Task: estimate the PET-OMat-S (machine-learned potential) result for CsCl-type NiMn (ε = +1.6% along [110], all other strain components zero).
Answer: strain energy 2.420 meV atom⁻¹ and uniaxial normal stress (compression negative) 3.899 GPa

Task: estimate the rVV10+SOC result for Zr3S2Se4 (space group P-3m1, No. 164) (-1% biaxial strain parallel to (0001)).
Answer: strain energy 2.153 meV atom⁻¹ and average in-plane stress (tensile positive) -1.351 GPa

Task: estimate the PET-OMAD-S (machine-learned potential) result for CdZn3SeTe3 (space group Amm2, No. 38) (+1% biaxial strain parallel to (010)).
Answer: strain energy 1.470 meV atom⁻¹ and average in-plane stress (tensile positive) 0.849 GPa

Q: What does DFT (r2SCAN) give for SrHfV2O8 (space group C2/m, No. 12) (+1.5% [001] uniaxial strain)?
A: The strain energy is 0.909 meV atom⁻¹ and the uniaxial normal stress (compression negative) is 1.266 GPa.

Task: estimate the DFT (r2SCAN) result for gallium monoxide (space group Imm2, No. 44) (-1% [010] uniaxial strain).
Answer: strain energy 0.464 meV atom⁻¹ and uniaxial normal stress (compression negative) -0.978 GPa

Q: What does OFR2 give for Al4P3As (space group P-4m2) (-1.6% uniaxial strain along [100])?
A: The strain energy is 2.206 meV atom⁻¹ and the uniaxial normal stress (compression negative) is -2.033 GPa.

Task: estimate the vdW-DF3-opt1 result for HgMgSe2 (space group Pmc21, No. 26) (+3.6% biaxial strain parallel to (001)).
Answer: strain energy 16.28 meV atom⁻¹ and average in-plane stress (tensile positive) 2.568 GPa

Task: estimate the r2SCAN+D3(BJ) result for 3R-MoSe2 (space group R3m) (-1.6% uniaxial strain along [0001]).
Answer: strain energy 0.997 meV atom⁻¹ and uniaxial normal stress (compression negative) -0.839 GPa

Q: What does r2SCAN+D4 give for BiSbSTeSe (space group Cm) (+2% biaxial strain in the (100) plane, other dimensions held)?
A: The strain energy is 6.033 meV atom⁻¹ and the average in-plane stress (tensile positive) is 1.505 GPa.

Task: estimate the DFT (PBEsol) result for SiN2 (space group Pa-3) (-2.4% biaxial strain in the (001) plane).
Answer: strain energy 23.73 meV atom⁻¹ and average in-plane stress (tensile positive) -22.91 GPa

Task: estimate the DFT (PBEsol) result for yttrium orthoaluminate (space group Pnma, No. 62) (-1.2% [100] uniaxial strain).
Answer: strain energy 1.089 meV atom⁻¹ and uniaxial normal stress (compression negative) -2.874 GPa

Q: What does DFT (r2SCAN) give for CuZn3Te4 (space group P-43m, No. 215) (+2% biaxial strain parallel to (110))?
A: The strain energy is 5.060 meV atom⁻¹ and the average in-plane stress (tensile positive) is 1.457 GPa.

Task: estimate the DFT (r2SCAN) result for GeSiO4 (space group Cmmm, No. 65) (under biaxial strain of +2% in the (001) plane, other dimensions fixed).
Answer: strain energy 10.79 meV atom⁻¹ and average in-plane stress (tensile positive) 10.21 GPa

Q: What does rVV10 give for O1-nickel dioxide (space group P-3m1, No. 164) (+0.8% [1-100] uniaxial strain) (remark: doubtful: it relaxed to a cell whose proportions differ from the given one's by over 8%)?
A: The strain energy is 0.520 meV atom⁻¹ and the uniaxial normal stress (compression negative) is 2.293 GPa.

Q: What does PET-OMat-S (machine-learned potential) give for CaYIr4 (space group F-43m, No. 216) (+3% biaxial strain parallel to (001))?
A: The strain energy is 22.70 meV atom⁻¹ and the average in-plane stress (tensile positive) is 6.231 GPa.

Task: estimate the hybrid DFT (HSE06) result for BaPt2As (space group I-42d, No. 122) (ε = -3% along [110], all other strain components zero) (remark: doubtful).
Answer: strain energy 6.355 meV atom⁻¹

Q: What does rVV10 give for Ga4TeSeS2 (space group Cm, No. 8) (+2% biaxial strain parallel to (100))?
A: The strain energy is 5.850 meV atom⁻¹ and the average in-plane stress (tensile positive) is 1.719 GPa.

Q: What does PET-OMat-S (machine-learned potential) give for KTl2InBr4 (space group P2/m) (-2.4% biaxial strain in the (100) plane, other dimensions held)?
A: The strain energy is 4.862 meV atom⁻¹ and the average in-plane stress (tensile positive) is -0.897 GPa.

Q: What does DFT (PBEsol) give for kesterite Cu2ZnGeTe4 (+2% [100] uniaxial strain)?
A: The strain energy is 1.481 meV atom⁻¹ and the uniaxial normal stress (compression negative) is 0.921 GPa.

Q: What does r2SCAN+D4 give for silver thiophosphate (space group Pmn21, No. 31) (+0.5% biaxial strain parallel to (100))?
A: The strain energy is 0.263 meV atom⁻¹ and the average in-plane stress (tensile positive) is 0.390 GPa.

Task: estimate the DFT (r2SCAN) result for rock-salt CaO (space group Fm-3m) (+1.6% uniaxial strain along [110], other dimensions held).
Answer: strain energy 2.405 meV atom⁻¹ and uniaxial normal stress (compression negative) 3.442 GPa

Q: What does PET-OMAD-S (machine-learned potential) give for cobalt mononitride (space group F-43m, No. 216) (ε = -4.5% along [110], all other strain components zero)?
A: The strain energy is 20.22 meV atom⁻¹ and the uniaxial normal stress (compression negative) is -16.16 GPa.

Task: estimate the MACE-MPA-0 (machine-learned potential) result for Cu2CdGeSe3Te (space group Cm, No. 8) (ε = +1% along [010], all other strain components zero).
Answer: strain energy 0.619 meV atom⁻¹ and uniaxial normal stress (compression negative) 0.776 GPa

Q: What does optB88-vdW give for HgCd3O4 (space group Pmmm, No. 47) (ε = +3% along [010], all other strain components zero)?
A: The strain energy is 5.852 meV atom⁻¹ and the uniaxial normal stress (compression negative) is 4.591 GPa.

Q: What does MACE-MPA-0 (machine-learned potential) give for ScInAl2N4 (space group P2/m, No. 10) (+2% biaxial strain parallel to (001))?
A: The strain energy is 12.30 meV atom⁻¹ and the average in-plane stress (tensile positive) is 9.173 GPa.

Q: What does DFT (PBEsol) give for rock-salt tin selenide (-4.5% [111] uniaxial strain)?
A: The strain energy is 8.351 meV atom⁻¹ and the uniaxial normal stress (compression negative) is -2.104 GPa.

Q: What does GFN1-xTB (tight binding) give for CV2 (space group P-3m1, No. 164) (ε = +2.4% along [11-20], all other strain components zero)?
A: The strain energy is 5.560 meV atom⁻¹ and the uniaxial normal stress (compression negative) is 5.481 GPa.

Q: What does DFT (r2SCAN) give for CeFeGe3 (space group I4mm) (+2% uniaxial strain along [001])?
A: The strain energy is 3.220 meV atom⁻¹ and the uniaxial normal stress (compression negative) is 2.966 GPa.

Task: estimate the DFT (PBEsol) result for CdZnS2 (space group P-4m2) (+1.6% uniaxial strain along [001]).
Answer: strain energy 0.693 meV atom⁻¹ and uniaxial normal stress (compression negative) 0.707 GPa

Task: estimate the DFT (r2SCAN) result for BaB2SnO6 (space group R-3) (-0.5% biaxial strain in the (0001) plane).
Answer: strain energy 0.389 meV atom⁻¹ and average in-plane stress (tensile positive) -0.993 GPa

Task: estimate the PET-OMat-S (machine-learned potential) result for CdHg2ZnTe4 (space group P-4m2, No. 115) (+1% biaxial strain parallel to (110)).
Answer: strain energy 0.830 meV atom⁻¹ and average in-plane stress (tensile positive) 0.390 GPa

Q: What does SevenNet-0 (machine-learned potential) give for Co2NiSi3P6 (space group C2, No. 5) (under biaxial strain of +2.4% in the (010) plane, other dimensions fixed) (remark: doubtful: it relaxed to a cell whose proportions differ from the given one's by over 8%)?
A: The strain energy is 16.47 meV atom⁻¹ and the average in-plane stress (tensile positive) is 6.506 GPa.